Q: What does r2SCAN+rVV10 give for NbN(100) (Fm-3m)/ZnTe(100) (F-43m)?
A: The shortest distance across is 2.02 Å and the interface dipole is -0.747 eV.

Task: estimate the r2SCAN+rVV10 with HSE06 band edges result for monolayer WS2 on In(101) (remark: this method failed a lab check: a barrier's change between two contacts, against spectra).
Answer: electron barrier 0.306 eV and hole barrier 1.76 eV

Q: What does r2SCAN+rVV10 give for the ZrSe2/PtSe2 vdW heterojunction?
A: The binding energy is 14.8 meV/Å², the spacing is 3.40 Å and the interface dipole is 0.0684 eV.

Q: What does r2SCAN+rVV10 give for Pm-3m TmTl(110) on I-4 Ni3P(110)?
A: The work of separation is 2.69 J/m², the shortest distance across is 2.48 Å and the contact potential is -1.01 eV.

Q: What does r2SCAN+rVV10 give for Pa-3 CoS2(100) on Fm-3m Co2FeAl(100)?
A: The work of separation is 2.83 J/m², the shortest distance across is 2.12 Å and the contact potential is 0.730 eV.

Task: estimate the r2SCAN+rVV10 with HSE06 band edges result for Ag(001) deposited on LaAlO3(10−14) (rhombohedral perovskite type).
Answer: electron barrier 1.51 eV

Task: estimate the r2SCAN+rVV10 result for CuZn(110) on TaN-ended Ta2N(11−21) (ε-Fe2N structure).
Answer: work of separation 3.07 J/m², work of adhesion (at most twice the metal's surface energy) 3.07 J/m², contact angle 25.5 degrees and spacing 2.14 Å

Q: What does r2SCAN+rVV10 give for Pnnm InS(010) on P63/mmc MoSe2(0001)?
A: The work of separation is 0.270 J/m², the shortest distance across is 3.49 Å and the interface dipole is 0.170 eV.